Calculated properties

At the PBEsol level, Ti2NiAl3 (space group R-3m) shows an elastic constant C33 of 271.4 GPa, an elastic constant C44 of 92.79 GPa, a Poisson's ratio (Hill average) of 0.215, a longitudinal speed of sound in a polycrystal of 7.705 km/s, a transverse speed of sound in a polycrystal of 4.643 km/s and an elastic Debye temperature of 626.1 K.
According to PBEsol, BeSiP₂ (space group No. 122) has an elastic constant C33 of 170.9 GPa, an elastic constant C44 of 85.90 GPa, a Poisson's ratio (Hill average) of 0.210, a longitudinal speed of sound in a polycrystal of 8.777 km/s, a transverse speed of sound in a polycrystal of 5.317 km/s and an elastic Debye temperature of 687.2 K.
At the HSE06 level, Zn₂AuCaGe (space group No. 107) shows an elastic constant C33 of 122.5 GPa, an elastic constant C44 of 25.37 GPa, a Poisson's ratio (Hill average) of 0.321, a longitudinal speed of sound in a polycrystal of 3.864 km/s, a transverse speed of sound in a polycrystal of 1.984 km/s and an elastic Debye temperature of 244.8 K.
According to vdW-DF-C09, NaIBr₆ (space group No. 148) has an elastic constant C33 of 33.64 GPa, an elastic constant C44 of 8.82 GPa, a Poisson's ratio (Hill average) of 0.327, a longitudinal speed of sound in a polycrystal of 2.955 km/s, a transverse speed of sound in a polycrystal of 1.498 km/s and an elastic Debye temperature of 161.6 K.